Calculated properties

Crystal	Space group	Method	K0 [GPa]
CoNi4	No. 12	MEAM (force field)	199